rev-vdW-DF2 run on H-terminated Si(110) (one H per surface Si atom), band of the Si-H stretch of SiH bonded to three Si (12 modes per cell), 1.3 nm² surface cell (remark: not checked against measurements) finished: infrared intensity (per cell, field normal to the surface) = 110 km/mol